{"formula": "BiI", "sg": "P63/mmc", "xc": "PBE+D3(BJ)", "formation energy [eV atom⁻¹]": 0.26, "expt.": "BiI (C2/m): formation enthalpy -13.33 kcal/mol (298 K)"}
{"formula": "Li6ZnS4", "sg": "P63mc", "xc": "DFT-PBEsol", "formation energy [eV atom⁻¹]": -1.21}
{"formula": "BaSrSnTiO6", "sg": "#47", "xc": "WC", "formation energy [eV atom⁻¹]": -2.85}
{"formula": "ordered In0.5Al0.5NO4", "sg": "#5", "xc": "DFT-PBE", "formation energy [eV atom⁻¹]": -0.72}